DFT results

gas-phase protolysis RuCp2 + HCl → RuCpCl + CpH / transition-state theory with Eckart tunneling on PW6B95-D3(BJ)//ωB97X-D3(BJ) (remark: the same calculation in ωB97M-V missed its lab check on rates) / log₁₀[k∞(100 °C)/(cm³ molec⁻¹ s⁻¹)]: -33.5 / log₁₀[k∞(200 °C)/(cm³ molec⁻¹ s⁻¹)]: -29.0 / log₁₀[k∞(300 °C)/(cm³ molec⁻¹ s⁻¹)]: -26.1 / log₁₀[k∞(400 °C)/(cm³ molec⁻¹ s⁻¹)]: -24.0